Simulation summary

When the reaction Ru(C6H6)(chd)* → Ru(cyclo[CCHCHCHCHCH])(chd)* + H* on Ru(10-15) precovered with 5.9 CO per nm² (1.69 nm² cell, chd: 1,3-cyclohexadiene) is calculated with harmonic transition-state theory on r2SCAN+rVV10//rev-vdW-DF2 (remark: the same calculation in rev-vdW-DF2 missed its lab check on clean surfaces' barriers; any barrier to entering the layer is left out; may be too fast, as any rise to the separated fragments isn't counted), the log10 of the reaction probability per collision from the gas (300 °C, if the layer doesn't block it) is 0.0.